1. BiY$_{2}$ (space group I4/mmm, tetragonal): r2SCAN crystal density 7.19 g cm⁻³, formation energy with respect to competing phases 28 meV per atom, cohesive energy (E$_{coh}$) 4.25 eV per atom, Fermi-level density of states 0.79 per eV per atom
2. Zr$_{2}$HfO$_{6}$ (space group P4$_{2}$/nmc, tetragonal): evGW0 from PBE lowest direct quasiparticle bandgap at the evGW₀ level 6.38 eV
3. Mg$_{2}$As$_{2}$O$_{5}$ (space group C2/c, monoclinic): PBE heat of formation -1.90 eV per atom
4. Cu4NbS4Cl (space group C2): HSE06 calculated minimum direct band gap 2.44 eV
5. Sn$_{2}$Ni$_{3}$Y (space group P-62m, hexagonal): r2SCAN crystal density 8.06 g cm⁻³, formation energy with respect to competing phases 6 meV per atom, cohesive energy (E$_{coh}$) 4.54 eV per atom, Fermi-level density of states 0.61 per eV per atom
6. quaternary Heusler GaCoFeMn (space group F-43m, cubic): r2SCAN calculated E$_{gap}$ 0.00 eV
7. ZrSrN$_{2}$ (space group R-3m, rhombohedral), nonmagnetic calculation: r2SCAN shear elastic modulus 117 GPa, tensile modulus 282 GPa
8. IrTiP (space group P-62m, hexagonal): r2SCAN crystal density 10.78 g cm⁻³, formation energy with respect to competing phases 58 meV per atom, cohesive energy (E$_{coh}$) 6.14 eV per atom, Fermi-level density of states 0.72 per eV per atom
9. Zr$_{2}$As (space group C2/m, monoclinic): r2SCAN crystal density 6.98 g cm⁻³, formation energy with respect to competing phases 116 meV per atom, cohesive energy (E$_{coh}$) 5.68 eV per atom, Fermi-level density of states 0.54 per eV per atom
10. FeLi$_{3}$O$_{4}$ (space group P2/c, monoclinic): r2SCAN+U crystal density 3.57 g cm⁻³, formation energy with respect to competing phases -17 meV per atom
11. Rb3DyF6 (space group Fm-3m): r2SCAN heat of formation -3.52 eV per atom
12. Gd$_{4}$C$_{2}$NF (space group R-3m, rhombohedral): r2SCAN heat of formation -1.38 eV per atom